First-principles data

| compound | system | functional | remark | result |
|---|---|---|---|---|
| adsorbate-free Si(100) with tilted dimers in a p(2×2) arrangement | band of the symmetric N-C stretch of CH3 bonded to N (mixed with the rock of CH3 bonded to N; the higher in wavenumber of 2 such; 2 modes per cell) at the reacting site after the step HfCp(NMe2)3 → Hf(C5H5)(NMe2)2* + NMe2*, 1.2 nm² cell | r2SCAN+rVV10 | the product may have lower forms | mean harmonic wavenumber weighted by IR intensity 972 cm⁻¹; harmonic frequency with H replaced by D 834 cm⁻¹ |
| (0001) surface of β-Si3N4 bearing 6.0 NH2 and 6.0 NH per square nanometer | band of the Si-N stretch of NH2 bonded to Si (mixed with the motion of the slab's own bonds; 5 modes per cell) at the reacting site before the step N-H* + Hf(NEtMe)4 → N-Hf(NEtMe)3* + HNEtMe, 1.5 nm² cell | PBEsol | such values missed their lab check in r2SCAN+rVV10 | mean harmonic wavenumber weighted by IR intensity 824 cm⁻¹ |